DFT results

Within r²SCAN+U, La2NiMnO6 [P21/c] is found to have a heat of formation of -2.84 eV atom⁻¹.
Within r²SCAN+U, rhombohedral AlIn₃Fe₂CoO₁₀ [No. 160] is found to have a heat of formation of -1.98 eV atom⁻¹.
Within r²SCAN+rVV10, monoclinic BNO₄ [No. 4] is found to have a heat of formation of -1.16 eV atom⁻¹.
monoclinic Sc₂CoSrS₆ [No. 12] was studied in DFT (r2SCAN), where its heat of formation equals -1.58 eV atom⁻¹.
Within r²SCAN+rVV10, orthorhombic AlSi₂C₂N [No. 36] is found to have a heat of formation of -0.73 eV atom⁻¹.
Within r²SCAN+rVV10, Rh2Pd3Bi4 [P21/m] is found to have a heat of formation of -0.22 eV atom⁻¹.
orthorhombic Sc₃FeO₆ [No. 54] was studied in r²SCAN+U, where its heat of formation equals -3.36 eV atom⁻¹.
Within r²SCAN+rVV10, Te4S2 [C2/m] is found to have a heat of formation of 0.07 eV atom⁻¹.
orthorhombic K₄C₂N₂S [No. 55] was studied in DFT (r2SCAN), where its heat of formation equals -0.64 eV atom⁻¹.
Within DFT (r2SCAN), tetragonal VNb₂O₃ [No. 123] is found to have a heat of formation of -2.19 eV atom⁻¹.
Within HSE06+D3, RuO3 [P21/c] is found to have a heat of formation of -0.43 eV atom⁻¹.
Within r²SCAN+rVV10, monoclinic PbPt₂RaFr₃Sb₃ [No. 6] is found to have a heat of formation of -0.60 eV atom⁻¹.
Within DFT (r2SCAN), monoclinic AlMn₉Nb₃Sc₂ [No. 5] is found to have a heat of formation of -0.12 eV atom⁻¹.
tetragonal Hg₂IF [No. 113] was studied in r²SCAN+rVV10, where its heat of formation equals -0.78 eV atom⁻¹.
trigonal La₂O₂Se [No. 164] was studied in r²SCAN+rVV10, where its heat of formation equals -3.43 eV atom⁻¹.
Within DFT (r2SCAN), hexagonal RuW₂C [No. 187] is found to have a heat of formation of -0.01 eV atom⁻¹.
Within DFT (r2SCAN), bct5 Si [No. 139] (NSP calculation) is found to have a heat of formation of 0.37 eV atom⁻¹.
Within DFT (r2SCAN), monoclinic AlAgSr [No. 12] is found to have a heat of formation of -0.30 eV atom⁻¹.
Within r²SCAN+rVV10, monoclinic BiB₃O₆ [No. 5] is found to have a heat of formation of -2.33 eV atom⁻¹.
Within DFT (r2SCAN), MgBe8C3N2 [I-4m2] is found to have a heat of formation of -0.59 eV atom⁻¹.
tetragonal Mn₂Ti₃H₂ [No. 139] was studied in DFT (r2SCAN), where its heat of formation equals -0.28 eV atom⁻¹.
orthorhombic CrTaTi [No. 65] was studied in DFT (r2SCAN), where its heat of formation equals 0.11 eV atom⁻¹.
Within r²SCAN+rVV10, rhombohedral CmPS₃ [No. 167] is found to have a heat of formation of -0.99 eV atom⁻¹.
Within r²SCAN+rVV10, triclinic Ru₂O₇S [No. 2] is found to have a heat of formation of -1.20 eV atom⁻¹.